Computed values

N substituting for P in GaP [P42/mnm] (1 in 16) was studied in DFT-r2SCAN, where its substitution energy E_sub equals 0.78 eV. Within DFT-HSE06, a boron dopant on a mercury site in cinnabar-type HgSe (site fraction 1/12) (remark: doubtful: it includes the strain energy of another functional's geometry) is found to have a substitution energy E_sub of 2.09 eV. Within DFT (LDA), As substituting for P in UPTe [I4/mmm] (1 in 10) (remark: doubtful: it includes the strain energy of another functional's geometry) is found to have a substitution energy E_sub of 0.37 eV. Within DFT-HSE06, a gold dopant on a niobium site in fergusonite GdNbO₄ (site fraction 1/4) is found to have a substitution energy E_sub of 12.85 eV. Within SCAN+rVV10, an aluminum dopant on a germanium site in Na₂BeGeSe₄ [I4̄, No. 82] (site fraction 1/4) (remark: doubtful: it includes the strain energy of another functional's geometry) is found to have a substitution energy E_sub of -0.59 eV. Ta substituting for Sc in rock-salt ScS [Fm-3m] (1 in 16) was studied in DFT-HSE06, where its substitution energy E_sub equals 3.51 eV. Within PET-OMat-S (machine-learned potential), V substituting for Sn in Ag2HgSnS4 [Pmn21] (1 in 4) is found to have a substitution energy E_sub of -0.93 eV. A boron dopant on a carbon site (site 4 of 4) in Ta₇VC₈ [P1̄, No. 2] (site fraction 1/16) was studied in DFT-r2SCAN, where its substitution energy E_sub equals 0.09 eV. Within DFT-r2SCAN, a zinc dopant on a cadmium site in Cd₂MnSbO₆ [C2/m, No. 12] (site fraction 1/8) (remark: not the ground state) is found to have a substitution energy E_sub of -0.17 eV. An arsenic dopant on an antimony site (site 5 of 6) in Ga₅AlSb₆ [Pm, No. 6] (site fraction 1/12) was studied in TM (remark: doubtful: it includes the strain energy of another functional's geometry), where its substitution energy E_sub equals -0.26 eV. A nickel dopant on a ruthenium site (next to 1 Ag, 7 Al, 2 Co and 4 Ru) in Ru₃CoAgAl₅ [Cm, No. 8] (site fraction 1/9) was studied in DFT-PBEsol, where its substitution energy E_sub equals 0.52 eV. Within rMS-RPBEl, an yttrium dopant on a hafnium site (3-fold site) in Hf₄BiAsP₂ [P6̄m2, No. 187] (site fraction 1/16) (remark: doubtful: it includes the strain energy of another functional's geometry) is found to have a substitution energy E_sub of -0.46 eV. Within DFT-HSE06, a platinum dopant on a lithium site in LiNb₃O₈ [Cmcm, No. 63] (site fraction 1/4) is found to have a substitution energy E_sub of 5.23 eV. Within DFT (LDA), an iridium dopant on an indium site in InGaS₃ [P6₁, No. 169] (site fraction 1/6) (remark: doubtful: it includes the strain energy of another functional's geometry) is found to have a substitution energy E_sub of 1.92 eV. Within DFT (LDA), a scandium dopant on a calcium site in infinite-layer CaCuO₂ (site fraction 1/8) (remark: doubtful: it includes the strain energy of another functional's geometry) is found to have a substitution energy E_sub of -1.62 eV. A platinum dopant on a lithium site in LiLa₂FeO₆ [R3̄, No. 148] (site fraction 1/4) was studied in BEEF-vdW (remark: not the ground state), where its substitution energy E_sub equals 3.16 eV. A cadmium dopant on an aluminum site in ordered In₀.₇₅Al₀.₂₅As₀.₂₅Sb₀.₇₅ [Pmm2, No. 25] (site fraction 1/4) was studied in DFT-HSE06 (remark: doubtful: it includes the strain energy of another functional's geometry), where its substitution energy E_sub equals 0.82 eV. A germanium dopant on a phosphorus site (site 2 of 6) in ordered W₀.₂₅Mo₀.₇₅P₁.₅As₀.₅ [Cm, No. 8] (site fraction 1/18) was studied in DFT-r2SCAN, where its substitution energy E_sub equals 1.08 eV. A hafnium dopant on a molybdenum site in cubic BaMoO₃ (site fraction 1/8) was studied in DFT-HSE06 (remark: doubtful), where its substitution energy E_sub equals -5.07 eV. Within MACE-MPA-0 (machine-learned potential), a rhodium dopant on a strontium site (17-fold site) in β-Sr₂SiO₄ [P2₁/c, No. 14] (site fraction 1/8) is found to have a substitution energy E_sub of 7.74 eV. Within DFT-r2SCAN, substitutional sulfur in rhombohedral graphite (C) [R3̄m, No. 166] (site fraction 1/64) (remark: doubtful: it includes the strain energy of another functional's geometry) is found to have a substitution energy E_sub of 4.01 eV. An arsenic dopant on a sulfur site in SiSSe [P1̄, No. 2] (site fraction 1/12) was studied in SevenNet-l3i5+D3(BJ) (machine-learned potential), where its substitution energy E_sub equals 1.82 eV. An antimony dopant on a phosphorus site (site 1 of 4) in Ga₅AlP₄As₂ [Pm, No. 6] (site fraction 1/8) was studied in DFT-r2SCAN, where its substitution energy E_sub equals 1.04 eV. An indium dopant on an aluminum site (site 1 of 3) in Cu₄ZnAl₃ [Pmma, No. 51] (site fraction 1/12) was studied in DFT-HSE06 (remark: doubtful), where its substitution energy E_sub equals 0.76 eV. Within DFT (LDA), a tellurium dopant on an iodine site (1-fold site) in AgTl₂I₃ [R3̄, No. 148] (site fraction 1/18) (remark: doubtful: it includes the strain energy of another functional's geometry) is found to have a substitution energy E_sub of 2.03 eV. Within PBEsol+D3(BJ), an arsenic dopant on a selenium site in CdHg₂S₂Se [Cmc2₁, No. 36] (site fraction 1/6) (remark: doubtful: it includes the strain energy of another functional's geometry) is found to have a substitution energy E_sub of 1.82 eV. A zinc dopant on an indium site in wolframite-type InVO₄ [P2/c, No. 13] (site fraction 1/4) was studied in DFT-PBEsol, where its substitution energy E_sub equals 2.21 eV. Within DFT-HSE06, a chlorine dopant on a bromine site in EuBrI [Pnma, No. 62] (site fraction 1/8) (remark: doubtful: it includes the strain energy of another functional's geometry) is found to have a substitution energy E_sub of -0.42 eV. Hf substituting for Zr (site 2 of 2) in Lu4Zr3O12 [P-1] (1 in 6) was studied in r²SCAN+rVV10 (remark: doubtful: it includes the strain energy of another functional's geometry), where its substitution energy E_sub equals -0.15 eV. A chromium dopant on a titanium site (site 1 of 2) in HfTi₂NbN₄ [P4mm, No. 99] (site fraction 1/8) was studied in DFT-HSE06 (remark: doubtful: it includes the strain energy of another functional's geometry), where its substitution energy E_sub equals 2.71 eV. Within SevenNet-l3i5 (machine-learned potential), a hafnium dopant on a tin site in La₂Sn₂O₇ [Fd3̄m, No. 227] (site fraction 1/8) is found to have a substitution energy E_sub of -5.64 eV. A lanthanum dopant on a vanadium site (12-fold site) in V₅Se₄ [I4/m, No. 87] (site fraction 1/15) was studied in DFT-r2SCAN, where its substitution energy E_sub equals 3.66 eV.